| crystal | symmetry | case | functional | remark | result | experiment |
|---|---|---|---|---|---|---|
| Hf4C3N | Pm-3m, #221 | - | MACE-MPA-0 (machine-learned potential) | - | vL (polycrystal) 6.760 km s⁻¹; transverse sound velocity vt of the polycrystalline aggregate 4.083 km s⁻¹; elastic-constant Debye temperature TD 583.3 K | - |
| zinc-blende CdTe | F-43m | - | DFT-PBEsol | - | Hill-averaged Poisson ratio 0.344; vL (polycrystal) 3.233 km s⁻¹; transverse sound velocity vt of the polycrystalline aggregate 1.575 km s⁻¹; elastic-constant Debye temperature TD 162.8 K | Poisson's ratio = 0.41 (zincblende), longitudinal speed of sound = 3.08 km/s, transverse speed of sound = 1.7 km/s (zincblende, 300 K), Debye temperature = 162 K |
| Mg3HgS2Se2 | Pmm2, #25 | - | PET-MAD-S 1.6+D3(BJ) (machine-learned potential) | - | Hill shear modulus 17.64 GPa; Hill-averaged Young's modulus 47.67 GPa; Hill-averaged Poisson ratio 0.351; vL (polycrystal) 4.314 km s⁻¹; transverse sound velocity vt of the polycrystalline aggregate 2.066 km s⁻¹; elastic-constant Debye temperature TD 236.9 K | - |
| Cd4TeO7 | F-43m, #216 | - | DFT (LDA) | - | mass per unit volume 6.144 g/cc; mean bond length between the Cd site and its 4 nearest neighbours 2.127 Å | - |
| CoFeMn2 | Immm, #71 | +2.4% biaxial strain in the (001) plane, other dimensions held | DFT-PBEsol | doubtful | density of states N(E) averaged over approximately EF ± 0.2 eV 1.333 states/eV per atom; average electron speed at the Fermi level 2.281 10⁵ m/s; largest atomic spin magnetic moment 2.177 μB; total energy per atom referenced to zero strain 18.83 meV atom⁻¹ | - |
| Ti5NbC2N2 | C2, #5 | - | DFT-PBEsol | - | ΔEf -1.18 eV/atom | - |
| In2PtSr | Cmcm, #63 | +1.5% shear strain between [001] and [100] | PET-MAD-S 1.6 (machine-learned potential) | - | total energy per atom referenced to zero strain 0.933 meV atom⁻¹; τ 0.792 GPa | - |
| HfSTe | - | ultrathin sheet, +0.5% biaxial strain in its plane | MACE-MPA-0 (machine-learned potential) | - | lowest q = 0 optical phonon frequency ν_opt (minus sign if imaginary) 96.24 cm⁻¹ | - |